We ran PBEsol ΔSCF on r2SCAN geometries on the complex formed by a lanthanum dopant on a hafnium site and a tantalum dopant on a hafnium site (La_Hf–Ta_Hf) in baddeleyite-type hafnia (charge 0, atom: O with 1 Ta at 1.96 Å and 2 Hf at 2.13 to 2.18 Å, 2.0 Å from the defect) (remark: such values missed their lab check) and found that its core-level O 1s binding-energy shift (relative to the same site in the perfect crystal) is 0.37 eV and its core-level O 1s binding-energy shift (relative to the mean over O's sites in the perfect crystal) is 0.13 eV. When an O vacancy near the interface of Al2O3 on GaN(0001) (1.1 Å into the amorphous Al2O3 from interface 2, the N face, (000-1), of GaN against Al2O3, total charge +2, reaction: among the atoms of H in the O vacancy + H on a nearby anion, a step that breaks N-H, Al-H, Al-O, Al-H and Al-O and forms N-Al, Al-H, Al-H and O-H) is calculated with r2SCAN + transition-state theory with a kT/h prefactor (remark: one path at one site in one model; a more direct path may be much lower; not checked against measurements), the log10 of the zero-point-corrected forward rate per second (at 125 °C) is -0.5, the log10 of the zero-point-corrected forward rate per second (at 400 °C) is 5.2, the log10 of the zero-point-corrected reverse rate per second (at 125 °C) is -2.3 and the log10 of the zero-point-corrected reverse rate per second (at 400 °C) is 4.1. We ran B3LYP-D4/C-PCM on the first intermediate in the aqueous cleavage of the Ge-Ge bond of Ge(OH)2F-GeH3 (a cluster model of germanium) by HF2⁻ (3 further explicit waters, etchant at 1 mol/L, associative path; at this point: adduct) and found that its Ge-Ge distance (bond to the leaving group) is 2.438 Å. We ran r2SCAN+rVV10//rev-vdW-DF2 on gaseous Cd2(C7H14NS2)4 in the saturated vapor over solid Cd2(C7H14NS2)4 (C7H14NS2 has SMILES CC(C)N(C(=S)[S-])C(C)C) (molecular crystal, space group P21/c, 2 formula units per primitive cell) (remark: the same calculation in rev-vdW-DF2 missed its lab check on differences between like compounds; melting and decomposition are ignored) and found that its mole fraction (at the temperature where the vapor pressure is 1 Torr) is 8.3e-06. When a Zn atom (bonded to 4 O; 2.67 Å from the defect) at an O vacancy (charge +2; the missing O was bonded to 1 Ga and 3 Zn; nearest metals Ga at 2.0 Å, Zn at 2.1 Å, Zn at 2.7 Å, Zn at 2.8 Å and Ga at 3.4 Å) in non-crystalline In–Ga–Zn oxide with [In]:[Ga]:[Zn] = 1:3:6 is calculated with DFT (r2SCAN) (remark: such values missed their lab check; a learned potential made the glass), the quadrupole coupling C_Q of ⁶⁷Zn is 32.5 MHz and the field-gradient asymmetry η is 0.31. We ran one-shot HSE06 on r2SCAN+rVV10 orbitals and geometries on a freestanding (101)-oriented tetragonal HfO2 (P42/nmc) thin film with a thickness of 6 cation layers (indexed on a 3.6 × 3.6 × 5.2 Å cell, with 2 H2O taken up on each face, doped with 2 Al for Hf and 1 O vacancy per 45 Å² cell, dopants in the outermost cation layer at the face with the lower vacuum level before doping) (remark: the same calculation in r2SCAN+rVV10 missed its lab check; includes the doped film's leaving its phase) and found that its segregation energy from the film's middle (negative if favorable) is -0.598 eV per Al. When the cleavage of the Si-C bond of SiF3-CH2F by water in aqueous solution, with SiF3-CH2F as a cluster model of a low-k film as made or after a plasma (3 further explicit waters, in pure water, associative path) is calculated with PBE0-D3(BJ)/SMD//B3LYP-D4 (remark: this method missed its lab check), the Gibbs energy barrier at 25 °C (largest rise from the reactants or any minimum reached first) is 125.4 kJ/mol and the log10 of the Eyring rate per bond in s⁻¹ (25 °C, in pure water) is -9.2. When O vacancy in the vicinity of the a-HfO2/a-La2O3 interface (0.5 Å into the amorphous La2O3 from interface 1, at a site bonded to 1 Hf + 3 La) is calculated with hybrid DFT (HSE06) (remark: one site in one model), the net spin moment (charge state -1) is 1 μB, the shortest distance across the vacancy, La-La (charge state -1) is 3.36 Å and the largest Hirshfeld spin of one atom, on Hf (charge state -1) is 0.21 μB. We ran ωB97M-V/C-PCM//B3LYP-D4 on wet-chemical oxidation of the Ge–Ge bond in the germanium model Ge(GeH3)(OH)F-GeH3 with aqueous H2O2 as the oxidant (3 further explicit waters, etchant at 1 mol/L, multistep oxidation) (remark: this method missed its lab check) and found that its Gibbs energy of the reactant complex relative to the separated reactants (25 °C) is 26.4 kJ/mol, its Gibbs energy of the first transition state relative to the separated reactants (Ge-O forms and 2 H transfers, 25 °C) is 62.9 kJ/mol, its Gibbs energy of the intermediate relative to the separated reactants (adduct, 25 °C) is 59.8 kJ/mol, its Gibbs energy of the second transition state relative to the separated reactants (Ge-O forms, Ge-Ge breaks and O-O breaks, 25 °C) is 112.2 kJ/mol and its Gibbs energy of the product complex relative to the separated reactants (25 °C) is -352.1 kJ/mol. When dissociative electron attachment to gas-phase PCl2(NiPr2) yielding Cl⁻ and PCl(NiPr2) is calculated with ωB97M-V//ωB97X-D3(BJ) (remark: not checked against measurements), the thermochemical threshold energy at 0 K is 0.00 eV. We ran DFT (r2SCAN) on an O atom (neighbours Zn at 1.95 Å (which has 4 O), Zn at 2.04 Å (4 O), In at 2.13 Å (5 O), In at 2.39 Å (3 O); 3.52 Å from the defect) at an O vacancy holding one H (charge -1; as H on metal; the missing O was bonded to 2 In and 2 Zn; nearest metals Zn at 1.9 Å, In at 2.1 Å, Zn at 2.4 Å, In at 2.5 Å and Zn at 2.9 Å) in amorphous In-Zn oxide (In:Zn = 1:2) (remark: not checked against measurements; a learned potential made the glass; it may ionize in a larger cell; metals trap two of the electrons, and in HSE06 such forms are almost never as stable as charge +1; includes a lasting rearrangement of the glass; without the cell's charged background, about 0.2 eV higher per unit of positive charge; with the core hole its sign may differ) and found that its initial-state O 1s binding-energy shift (relative to its element's mean in the defect-free film) is -0.04 eV and its initial-state O 1s binding-energy shift (relative to the same atom without the defect) is -0.47 eV. We ran PBE0-D3(BJ)/SMD//B3LYP-D4 on oxidation by aqueous HO2⁻ of the Si–H bond in silicon modeled as a Si(SiH3)3–H cluster (1 further explicit water, etchant at 1 mol/L, multistep oxidation) (remark: this method missed its lab check; the change with temperature is unreliable; with so few waters the barrier may be far off) and found that its log10 of the Eyring rate per bond in s⁻¹ (80 °C, 1 mol/L of etchant) is 1.5. When the reaction C2H5* → H* + C2H4(g) (β-hydride elimination; the group's β H atom goes to a surface P atom that is bonded to its site) at two bonded surface atoms (In-C2H5 and bare P) on otherwise clean 2×2 reconstruction of the InP(111)A face (1.80 nm² cell) is calculated with r2SCAN+rVV10, the H-P distance at the transition state (a bond that the reaction forms) is 1.53 Å, the C-H distance at the transition state (a bond that the reaction breaks) is 1.69 Å, the In-C distance at the transition state (a bond that the reaction breaks, shorter of two) is 2.33 Å, the In-C distance at the transition state (a bond that the reaction breaks, longer of two) is 3.10 Å and the lower bound on the transition state's imaginary frequency is 677 cm-1. We ran harmonic transition-state theory on RPBE//rev-vdW-DF2 on Si3H8* → SiH3SiH2* + SiH3* on Cl-precovered, Si-terminated CoSi2(111) (9.0 Cl/nm²) (1.12 nm² cell) (remark: the surface itself rearranges; may include a further rebuilding of the surface; only an estimate, as no saddle converged; the reactant is unbound in this method, so this means little) and found that its log10 of the forward rate constant in s⁻¹ (200 °C) is -31.1, its log10 of the forward rate constant in s⁻¹ (300 °C) is -24.0 and its log10 of the forward rate constant in s⁻¹ (400 °C) is -18.9. When Fe_i diffusion in theta-aluminum oxide [#12] (path: the lowest for long-range travel along one line, charge +1) is calculated with DFT (r2SCAN) (remark: not checked against measurements), the migration barrier is 0.25 eV and the migration volume (positive if pressure raises the barrier) is 0.2 Å³. We ran hybrid DFT (HSE06) on a Ge vacancy near the interface of SiO2 on relaxed Si0.25Ge0.75(001) (9.0 Å into the Si0.25Ge0.75 from interface 2, at a site bonded to 3 Ge + 1 Si) (remark: one site in one model) and found that its net spin moment (charge state -4) is 0.00 μB and its shortest distance across the vacancy, Ge-Ge (charge state -4) is 2.99 Å. We ran optB86b-vdW on a bilayer of GaSe-type Ga2SSe (Se-Ga-Ga-S from the bottom) on GaS in AbbA BccB stacking (sites lettered from the bottom, anions in capitals, strained to a common lattice) (remark: not checked against measurements; sensitive to the choice of valence shells) and found that its interlayer spacing between the facing atomic planes is 3.216 Å. When the ligand transfer F* + Zn(CH3)2 → CH3* + ZnF(CH3), which hands CH3 to a top In atom (originally bonded to 3 O and 3 F) on fluorinated (111) surface of cubic bixbyite In2O3, 3.4 F atoms/nm² (1.78 nm² cell) is calculated with r2SCAN+rVV10 (remark: the reagent may bind far more strongly at the surface's O), the zero-point correction to the activation barrier (from the adsorbed state) is -0.01 eV and the zero-point correction to the adsorption energy before reaction is 0.04 eV. When a surface Ge atom (bonded to 3 Ge, and to N of the adsorbate; 0.5 Å below the adsorbate-free surface's top heavy atom) beside the adsorbed product of the step ZrCp(NMe2)3 → Zr(C5H5)(NMe2)2* + NMe2* on clean Ge(100)-p(2×2) with buckled dimers (coverage 0.78 per nm²) is calculated with HSE06 ΔSCF on r2SCAN+rVV10 geometries (remark: its lab check passed, but had no case like this; a 3p hole stands in for the 3d one; the product may have lower forms), the core-level Ge 3d5/2 binding energy (from the vacuum level of the adsorbate-free surface, calibrated to one measured line) is 34.20 eV and the core-level Ge 3d5/2 binding-energy shift (relative to the substrate's own line) is 0.37 eV. When C on Si's site next to Te on Si's site in diamond cubic Si [Fd-3m] (charge +1, spin 1/2, about C3v symmetry, nucleus: Si with 4 Si at 2.34 to 2.41 Å, 3.76 Å from the atom with the most spin, mean of 6 alike) is calculated with DD-PBE0 on HSE06 geometries (remark: sensitive to the k-mesh; the isotropic part lacks core polarization), the isotropic ²⁹Si hyperfine coupling a is -7.96 MHz and the axial ²⁹Si hyperfine coupling b (A∥ = a + 2b) is -1.13 MHz. We ran rev-vdW-DF2 on the reaction Rh(CH2CHCH2)(CO)2* → Rh(CO)2* + CH2CHCH2* on Al/Rh-terminated RhAl(110) precovered with 15.8 Rh per nm² (1.01 nm² cell) (remark: the saddle is mainly another motion than the bond's breaking) and found that its Rh-C distance in the transition state (breaking bond) is 2.23 Å, its magnitude of the transition state's imaginary frequency (rigid slab) is 200 cm-1, its net Bader charge on the adsorbate in the transition state is -0.45 e and its zero-point correction to the forward barrier is -0.11 eV. We ran LAK on r2SCAN geometries on an In atom (with a share of the trapped electrons; neighbours O at 2.13, 2.17 and 2.35 Å; nearest metal Zn at 2.64 Å; 2.64 Å from the defect) at interstitial H (charge -1; as a hydroxyl; nearest metals Zn at 2.2 Å, Zn at 2.3 Å, Zn at 2.4 Å, Zn at 2.4 Å and Zn at 2.5 Å) in amorphous indium zinc oxide with an atomic In:Zn ratio of 1:5 (remark: such values missed their lab check, which had only other elements; a learned potential made the glass; metals trap two of the electrons, and in HSE06 such forms are almost never as stable as charge +1; includes a lasting rearrangement of the glass) and found that its quadrupole coupling C_Q of ¹¹⁵In is -416 MHz and its field-gradient asymmetry η is 0.21. When the reaction O-SiH2I* + N2O → O-SiHI(OH)* + N2 (oxidant's insertion; following O-H* + SiH2I2 → O-SiH2I* + HI; the grafted Si is bonded to one O of the surface) on α-cristobalite SiO2(101) with 4.9 single silanols per nm² (1.63 nm² cell) is calculated with transition-state theory on HSE06-D3(BJ)//r2SCAN+rVV10 with a ωB97M-V cluster correction (remark: not checked against measurements), the log10 of the rate of crossing the barrier in s⁻¹ (from the gas at 1 Torr, per free site, 100 °C) is -20.1, the log10 of the rate of crossing the barrier in s⁻¹ (from the gas at 1 Torr, per free site, 200 °C) is -15.1, the log10 of the rate of crossing the barrier in s⁻¹ (from the gas at 1 Torr, per free site, 300 °C) is -11.9, the log10 of the rate of crossing the barrier in s⁻¹ (from the gas at 1 Torr, per free site, 400 °C) is -9.6, the log10 of the rate constant of crossing the barrier in s⁻¹ (from the adsorbed state, 100 °C) is -14.2 and the log10 of the rate constant of crossing the barrier in s⁻¹ (from the adsorbed state, 200 °C) is -8.6. When the complex formed by antisite silicon on the nitrogen sublattice and a titanium dopant on a silicon site (Si_N–Ti_Si) in beta-silicon nitride [#176] (charge 0, spin 1/2, on the N site with 3 Si at a mean 1.73 Å, about Cs symmetry, nucleus: Ti with 4 N at 2.15 to 2.52 Å and 1 Si at 2.32 Å, part of the defect and with the most spin) is calculated with r2SCAN on HSE06 geometries, the net spin on the atom (in its Voronoi cell) is 0.847 electrons. We ran DD-r2SCAN + one-dimensional multiphonon theory with HSE06 coupling on As on O's site in monoclinic ZrO2 [P21/c] (on the O site with 3 Zr neighbours at a mean 2.09 Å, net spin 1 μB at charge 0 and 0 μB at charge -1) (remark: it has rearranged away from the named sites; one charge is never the lowest (negative U); such values missed their lab check badly, and real capture can be far faster) and found that its direct multiphonon capture cross-section at 300 K (electron capture at charge 0) is 1.7e-19 cm². We ran r2SCAN+rVV10 with HSE06 band edges on a fluorine dopant on an arsenic site (F_As) in ordered AlSb0.75As0.25 [#215] (an ordered alloy) (remark: spin-orbit coupling matters here, and is left out) and found that its transition level above valence band (+2/0) is 0.42 eV and its transition level below conduction band (+2/0) is 1.00 eV. When solid Fe(C9H12Br)2 (C9H12Br has SMILES CC(C)(C)[c-]1ccc(Br)c1) (molecular crystal, space group P21/c, 4 formula units per primitive cell) is calculated with r2SCAN-D4//rev-vdW-DF2 (remark: the same calculation in rev-vdW-DF2 missed its lab check on differences between like compounds), the static sublimation energy (no vibrations) is 104.0 kJ/mol, the sublimation enthalpy at 298 K (estimated as the static energy minus 2RT) is 99.0 kJ/mol and the D4 dispersion part of the static sublimation energy is 71.5 kJ/mol. We ran DD-PBE0 on HSE06 geometries on Be on C's site next to S on C's site in C [Fd-3m] (charge -1, spin 1/2, about Cs symmetry, nucleus: C with 4 C at 1.54 to 1.56 Å, 2.96 Å from the atom with the most spin) and found that its isotropic ¹³C hyperfine coupling a is 27.8 MHz, its axial ¹³C hyperfine coupling b (A∥ = a + 2b) is 1.06 MHz and its net spin on the atom (in its Voronoi cell) is 0.011 electrons. When N on O's site near the interface of amorphous Al2O3 on amorphous InGaZnO4 (0.2 Å into the amorphous InGaZnO4 from interface 1) is calculated with hybrid DFT (HSE06) (remark: one site in one model; one charge is only metastable; the glass itself may hold the carrier; includes a wider rearrangement of the stack; its depth differs with its charge; this method missed its lab check), the transition level above valence band of amorphous InGaZnO4 (+4/+3) is 3.24 eV. We ran DFT (r2SCAN) on an In atom (bonded to 4 O and 1 H; to 5 O without the defect; 1.88 Å from the defect) at an O vacancy holding one H (charge +1; as H on metal; the missing O was bonded to 1 In, 1 Ga and 1 Zn; nearest metals Zn at 1.8 Å, In at 2.0 Å, Ga at 2.5 Å, Ga at 3.3 Å and In at 3.7 Å) in amorphous InGaZnO4 (cooled at 3 K/ps) (remark: such values missed their lab check, which had only other elements; a learned potential made the glass) and found that its quadrupole coupling C_Q of ¹¹⁵In is -132 MHz and its field-gradient asymmetry η is 0.64. When perovskite CaTiO3:Sr,Hf (6 Sr_Ca + 6 Hf_Ti per 8 f.u.) (one quasi-random cell, stress-free, space group P1) is calculated with r2SCAN+rVV10 (remark: not checked against measurements), the mean bond length of Ti is 1.951 Å, the shortest bond of Ti is 1.831 Å, the effective coordination number of Ti is 5.4, the largest displacement of Ti from its ideal site is 0.16 Å and the largest displacement of O from its ideal site is 0.59 Å. When a Zn atom (neighbours O at 1.95, 1.97, 1.98 and 2.13 Å; nearest metal Ga at 2.95 Å; 2.15 Å from the defect) at interstitial H (charge +1; as a hydroxyl; nearest metals Zn at 2.2 Å, Zn at 2.4 Å, In at 2.6 Å, Zn at 2.6 Å and Ga at 2.9 Å) in non-crystalline In–Ga–Zn oxide with [In]:[Ga]:[Zn] = 1:3:2 is calculated with LAK on r2SCAN geometries (remark: such values missed their lab check; a learned potential made the glass; the sign means little, as η is near 1), the quadrupole coupling C_Q of ⁶⁷Zn is 19.9 MHz and the field-gradient asymmetry η is 0.94.